DFT results

According to harmonic transition-state theory on optB88-vdW//rev-vdW-DF2, the elementary reaction SiH3CH3* → SiH2CH3* + H* on Si-terminated WSi2(112) (tetragonal phase) at a preadsorbed Si coverage of 14.5 nm⁻² (1.24 nm² cell) (remark: the same calculation in rev-vdW-DF2 missed its lab check on clean surfaces' barriers; the surface itself rearranges; the layer rearranges into a lower form than its reference; the search may have missed a lower arrangement of the layer) has a log10 of the reaction probability per collision from the gas (300 °C) of -1.3.

At the harmonic transition-state theory on rev-vdW-DF2 level, the reaction CH3CH(CH3)OH* → CH3CH(CH2)OH* + H* on Rh(111) precovered with 2.5 Me-amd per nm² (1.57 nm² cell, Me-amd: N,N'-dimethylacetamidinate) (remark: this method missed its lab check on clean surfaces' barriers; any barrier to entering the layer is left out; may be too fast, as any rise to the separated fragments isn't counted) shows a log10 of the reaction probability per collision from the gas (300 °C, if the layer doesn't block it) of -3.1.

According to harmonic transition-state theory on rev-vdW-DF2, HCl(ads) → Cl(ads) + H(ads) on Mo(321) with 7.2 Cl atoms per nm² preadsorbed (1.11 nm² cell) (remark: this method missed its lab check on clean surfaces' barriers; the saddle has no imaginary mode on a rigid slab; any barrier to entering the layer is left out; the saddle is mainly another motion than the bond's breaking) has a log10 of the reaction probability per collision from the gas (300 °C, if the layer doesn't block it) of -0.3.

According to harmonic transition-state theory on r2SCAN+rVV10//rev-vdW-DF2, the reaction Ru(CH2CHCH2)2(cod)* → Ru(CH2CHCH2)(CH2CCH2)(cod)* + H* on Ru(0001) precovered with 10.1 H per nm² (1.59 nm² cell, cod: 1,5-cyclooctadiene) (remark: the same calculation in rev-vdW-DF2 missed its lab check on clean surfaces' barriers; the search may have missed a lower arrangement of the layer; any barrier to entering the layer is left out; may be too fast, as any rise to the separated fragments isn't counted) has a log10 of the reaction probability per collision from the gas (300 °C, if the layer doesn't block it) of 0.0.

At the harmonic transition-state theory on optB88-vdW//rev-vdW-DF2 level, the elementary step Ir(CH2CHCH2)(CO)3* → Ir(CH2CHCH2)(CO)2* + CO* on Ir(111) at an O precoverage of 7.4 nm⁻² (1.61 nm² cell) (remark: the same calculation in rev-vdW-DF2 missed its lab check on clean surfaces' barriers; may be too fast, as any rise to the separated fragments isn't counted) shows a log10 of the reaction probability per collision from the gas (300 °C, if the layer doesn't block it) of 0.0.

At the harmonic transition-state theory on rev-vdW-DF2 level, the reaction Ni(CH2CHCH2)(Cp)* → Ni(cyclo[CCHCHCHCH])(CH2CHCH2)* + H* on Ni-terminated δ-Ni2Si(100) (axes b < a < c) precovered with 2.9 N(CH3)2 per nm² (1.05 nm² cell) (remark: this method missed its lab check on clean surfaces' barriers; the layer rearranges into a higher form than its reference, and a lower one may exist; may be too fast, as any rise to the separated fragments isn't counted) shows a log10 of the reaction probability per collision from the gas (300 °C, if the layer doesn't block it) of -0.9.

According to harmonic transition-state theory on RPBE//rev-vdW-DF2, SiHCl3* → SiHCl2* + Cl* over Si-terminated TaSi2(10-12) in the presence of 7.9 CH3 per nm² (1.53 nm² cell) (remark: the layer has a lower arrangement that the search missed; the barrier may be too high, as the path starts above the reactants' lowest state; the surface itself rearranges; the layer rearranges into a higher form than its reference, and a lower one may exist; the barrier may be too low, as DFT didn't follow the whole path) has a log10 of the reaction probability per collision from the gas (300 °C, if the layer doesn't block it) of -24.8.

According to harmonic transition-state theory on rev-vdW-DF2, the reaction Si2H6* → 2 SiH3* on Si-terminated C54-TiSi2(111) precovered with 10.3 CH3 per nm² (1.36 nm² cell) (remark: this method missed its lab check on clean surfaces' barriers; the layer has a lower arrangement that the search missed; the barrier may be too high, as the path starts above the reactants' lowest state; the surface itself rearranges; the program warned about an electronic state; counts from the reactant's rearranged layer; the top may be too high, as its layer is in a higher form than the reactant's; may include a further rebuilding of the surface; the barrier may be too low, as DFT didn't follow the whole path) has a log10 of the reaction probability per collision from the gas (300 °C, if the layer doesn't block it) of -26.9.